We ran r²SCAN on H at the Σ9 (114)[1-10] symmetric tilt grain boundary in fcc Cu (most stable interstitial site, one solute atom per 1.08 nm²) (remark: this method missed its lab check) and found that its E_seg vs. interstitial solute in bulk Cu (E_seg < 0: segregation favored) is -0.11 eV.